Calculated properties

Cs2CoCl4 (space group Pnma) / r2SCAN+U+rVV10 / magnetization M: 0.00 μB/atom
Al2SiCN2 (space group P6_3mc) / r2SCAN meta-GGA / atomic volume: 10.4 Å³/atom
Fe2Li2O5 (space group C2/m) / r2SCAN+U / calculated density: 3.94 g cm⁻³ / energy above the lowest-energy combination of other phases: 94 meV per atom
Zn3Ir2U (space group P6/mmm) / DFT (PBE) / atomic volume: 16.7 Å³/atom